Computed values

When gaseous TiCl3(dmp) (name: trichloro(3-dimethylaminopropyl)titanium) is calculated with B2GP-PLYP-D3(BJ)//ωB97X-D3(BJ) (remark: not checked against measurements; the ion is at best metastable), the IP_ad is 7.95 eV. We ran r²SCAN+rVV10//rev-vdW-DF2 on O elimination from adsorbed CH$_{3}$C(O)CHC(CH$_{2}$)O to adsorbed CH$_{3}$C(O)CHCCH$_{2}$ on Si-terminated IrSi(011) (lattice axes b < a < c) carrying 15.3 preadsorbed Si/nm² (surface cell area 1.57 nm²) (remark: the same calculation in rev-vdW-DF2 missed its lab check on clean surfaces' barriers; the barrier may be too high, as the path starts above the reactants' lowest state; the surface itself rearranges; the layer is metastable) and found that its transition-state energy relative to that on the clean surface, both referenced to the gas phase is -0.20 eV. When an ordered monolayer of the amine C18H39N (R-NH2 → RNH2*, R = octadecyl) on unmodified iridium (111) (5.24 molecules/nm², 1 per cell) is calculated with rev-vdW-DF2, the N$_{gauche}$ in the tails is 0 per cell, the average number of bonds to the surface is 1 per molecule and the molecule–substrate bond length d(N–Ir) is 2.19 Å. When the reaction W((CH3)3CN)2(N(CH3)2)2(g) + 3 SiH2I2(g) → WSi2(s) + 2 CH3C(CH2)CH3(g) + 2 CH3NCH2(g) + SiI2(g) + 2 NH3(g) + 4 HI(g) is calculated with RPBE//rev-vdW-DF2 (remark: this method missed its lab check, putting depositions too far uphill), the ΔE$_{elec}$ of reaction is 4.11 eV, the reaction free energy ΔG(T = 200 °C, p$_{i}$ = 1 bar for each gas) is -1.14 eV, the reaction free energy ΔG(T = 300 °C, p$_{i}$ = 1 bar for each gas) is -2.15 eV and the reaction free energy ΔG(T = 400 °C, p$_{i}$ = 1 bar for each gas) is -3.15 eV. We ran HISS on a substitutional titanium impurity at the lanthanum site (TiLa) in hexagonal lanthanum oxide (M$_{tot}$ = 0 μ_B at q = +1, M$_{tot}$ = 1 μ_B at q = 0) and found that its ΔQ in the one-dimensional configuration coordinate diagram (+1/0) is 2.68 amu^½ Å and its peak atomic displacement for the +1/0 charge-state pair is 0.16 Å. When the etch step (*O)2SiF2 + ClF3(g) → (*O)SiF3 + *OClF2 (ClF3 breaking the Si-O back bond; once the site has reacted with 1 HF) on a-SiO$_{2}$ (4.1 OH/nm²) (at the Si atom initially bonded to two F (1.57, 1.58 Å) and two O (1.60, 1.61 Å), 1.61 Å bond cleaved, 1.45 nm² surface cell) is calculated with HSE06-D3(BJ)//r²SCAN+rVV10 (remark: not checked against measurements; one patch of a glass that a learned potential made; one site of one small amorphous model; the surface is metastable, as it has a lower form), the energy of adsorption before reaction (negative = favourable) is -0.47 eV, the ΔE (separated reactants → product) is -0.52 eV and the net energy change from non-interacting reactants to product at the preferred site among those tested is -1.02 eV. When the reaction I(g) → I(surface) on silicon (100) surface, initially bare with p(2×2) buckled dimers, with 10.2 × 10¹⁴ I atoms/cm² adsorbed (1.18 nm² surface cell) is calculated with rev-vdW-DF2//r²SCAN+rVV10 (remark: r2SCAN+rVV10 missed its lab check on metals; a rebuilt layer, which a real surface needn't reach), the integral reaction energy at this coverage, averaged from zero coverage is -2.31 eV. We ran r2SCAN on the magnesium-phosphorus pair (MgSi–PSi) in 4H-silicon carbide (P6$_{3}$mc, no. 186) (ground-state configuration in each charge state) (remark: not checked against measurements) and found that its trace of the relaxation volume tensor for q = -1, E$_{F}$ at the VBM is 4.9 Å3, its relaxation volume ΔV$_{rel}$ of the -1 charge state, Fermi energy at the conduction band edge is 4.5 Å3, its dΔE_f/dε for (001) in-plane biaxial strain (positive in tension), q = -1, ε$_{F}$ = 0 at the VBM is -117 meV/%, its rate of change of the formation energy with uniaxial-stress tensile strain along [100], q = -1, Fermi energy at the valence band edge, lowest value over orientations is -61 meV/% and its max ∂E$_{form}$/∂ε for [100] uniaxial stress, tension positive, maximum taken over orientations, charge state q = -1, ε$_{F}$ = VBM is -40 meV/%.